ordered Mg₀.₅Cd₀.₅I₂ (P2/m), nanosheet, 1L nanosheet by rev-vdW-DF2 → E_vac − E_VBM 6.45 eV
Ge₂SnTe₄(110) surface (C2/m), d_slab = 15.5 Å by HSE → density of electronic states g(E) within roughly 0.2 eV on either side of the Fermi level 0.251 states/eV per atom
InGa6As7 (Imm2), Be substituting for Ga (site 2 of 3), 1 in 12 by HSE (remark: doubtful: it includes the strain energy of another functional's geometry) → substitutional energy 1.09 eV
Zr6PdBi2 (P31m), Pb substituting for Bi, 1 in 6 by MS-B86bl → density of electronic states g(E) within roughly 0.4 eV on either side of the Fermi level 0.792 states/eV per atom
AlHg₂AgTe₄ (I-42m) by PET-MAD-S 1.6 (machine-learned potential) → bulk modulus 43 GPa
Y5BSe4 (I4/m), neutral B vacancy, 40-atom cell, from the pure elements by PET-MAD-S 1.6 (machine-learned potential) → E_f 1.34 eV
Al₄GaAs₃Sb₂ (I-4m2) by PET-MAD-S 1.6 (machine-learned potential) → arithmetic mean of the Voigt and Reuss shear moduli 34.09 GPa, modulus of elasticity (Hill average) 86.01 GPa, second-order elastic constant C11 110.8 GPa, second-order elastic constant C12 24.00 GPa, second-order elastic constant C13 44.67 GPa, second-order elastic constant C33 92.39 GPa
SnPbSSe (Cm) by PET-OMat-S (machine-learned potential) (remark: without LO-TO splitting) → top zone-centre optical mode 237 cm⁻¹